{"formula": "Al6P5As", "sg": "C222", "xc": "rVV10", "remark": "doubtful: it includes the strain energy of another functional's geometry", "enthalpy of formation [eV/atom]": -0.64}
{"formula": "Rb2TeBr3ClI2", "sg": "Cm", "xc": "GGA-PBEsol", "enthalpy of formation [eV/atom]": -1.16}